DFT results

a vacuum-separated HfO2 (001) slab containing 6 cation planes and constructed from the tetragonal structure (space group P42/nmc) (top and bottom surfaces each with 2 HF added per 25 Å², Miller indices of the 3.6 × 3.6 × 5.2 Å cell) was studied in r2SCAN+rVV10 (remark: not checked against measurements; it may have no barrier to the lower form; sensitive to the arrangement of H; only metastable), where its magnitude of the difference between its faces' vacuum levels equals 0.02 eV and its change in ionisation energy from the bare film (from the bulk band edge, mean of both faces) equals -0.40 eV. Within r2SCAN+rVV10, an unsupported (100) nanosheet comprising 6 cationic layers of orthorhombic Pca21-ZrO2 (polar axis [001], HF-covered surfaces (1 HF/26 Å² each)) (remark: not checked against measurements; sensitive to the arrangement of H) is found to have a magnitude of the difference between its faces' vacuum levels of 0.00 eV and a change in ionisation energy from the bare film (from the bulk band edge, mean of both faces) of 0.21 eV. an unsupported (010) nanosheet comprising 6 cationic layers of orthorhombic Pca21-Hf0.5Zr0.5O2 (polar along c, Hf and Zr ordered in alternate layers, after adsorption of 2 HF on each face of the 27 Å² cell) was studied in r2SCAN on r2SCAN+rVV10 geometries (remark: not checked against measurements; sensitive to the arrangement of H), where its magnitude of the difference between its faces' vacuum levels equals 0.00 eV. Within r2SCAN on r2SCAN+rVV10 geometries, a substrate-free alpha-Al2O3 film (R-3c corundum) with (11-20) orientation and 6 layers of cations (top and bottom surfaces each with 4 HF added per 36 Å², Miller indices of the 4.8 × 4.8 × 13.0 Å cell) (remark: not checked against measurements; some molecules are loosely bound and turn easily; sensitive to the arrangement of H) is found to have a magnitude of the difference between its faces' vacuum levels of 0.01 eV. Within PBEsol on r2SCAN+rVV10 geometries, a free-standing rutile (P42/mnm) TiO2(101) slab with 6 cation layers (2×1 surface supercell (50 Å²), each surface carrying 2 substitutional NH on O sites) (remark: not checked against measurements; sensitive to the arrangement of H) is found to have a magnitude of the difference between its faces' vacuum levels of 0.01 eV. a freestanding (10-10)-oriented film of wurtzite ZnO (P63mc, 6 cation layers thick) (2×1 surface unit cell, area 34 Å², H2O adsorbed on both sides, 1 on each) was studied in r2SCAN on r2SCAN+rVV10 geometries (remark: not checked against measurements; sensitive to the arrangement of H), where its magnitude of the difference between its faces' vacuum levels equals 0.02 eV. Within PBEsol on r2SCAN+rVV10 geometries, a freestanding (10-10)-oriented film of wurtzite AlN (P63mc, 6 cation layers thick) (2×1 surface unit cell, area 31 Å², HCl adsorbed on both sides, 2 on each) (remark: not checked against measurements; sensitive to the arrangement of H) is found to have a magnitude of the difference between its faces' vacuum levels of 0.00 eV. a free-standing rutile (P42/mnm) SnO2(101) slab with 6 cation layers (NH3 coverage of 1 per 27 Å² on each side) was studied in r2SCAN+rVV10 (remark: not checked against measurements; sensitive to the arrangement of H), where its magnitude of the difference between its faces' vacuum levels equals 0.00 eV and its change in ionisation energy from the bare film (from the bulk band edge, mean of both faces) equals -2.47 eV.